C15 HfZn2 in Fd-3m was studied in r2SCAN, where its average DOS within approximately ±0.2 eV of the Fermi level equals 1.050 states/eV per atom.
Within PBEsol, OsSe2 (osmium diselenide) in P42/mnm is found to have an average DOS within approximately ±0.2 eV of the Fermi level of 0.336 states/eV per atom.
Within r2SCAN, C1 Ti1 W1 in I-4m2 is found to have an average DOS within approximately ±0.2 eV of the Fermi level of 0.501 states/eV per atom, a VRH shear modulus G of 105.2 GPa, a modulus of elasticity (Hill average) of 273.3 GPa, a stiffness matrix element C11 of 481.3 GPa, a stiffness matrix element C12 of 139.1 GPa and a stiffness matrix element C13 of 137.7 GPa.
As1 Nb1 Si1 in P4/nmm (-1% biaxial strain in the (001) plane) was studied in PBE, where its average DOS within approximately ±0.2 eV of the Fermi level equals 0.231 states/eV per atom, its elastic strain energy equals 3.357 meV atom⁻¹ and its ⟨σ∥⟩ (tension positive) equals -3.459 GPa.